First-principles data

| crystal | space group | functional | electron work function [eV] |
|---|---|---|---|
| hexagonal B3Pd7 (10-10) surface | P6_3mc, hexagonal | GGA-PBEsol | 4.81 |